DFT-r2SCAN predicts that the point defect P_C (site 2 of 2) in Zr8C3N2 in C2/m (site fraction 1/6) has a substitutional energy of 0.72 eV.
DFT-HSE06 gives the point defect Sn_Al in YAlGeO5 in Pbam (site fraction 1/4) (remark: doubtful: it includes the strain energy of another functional's geometry) a substitutional energy of 7.68 eV.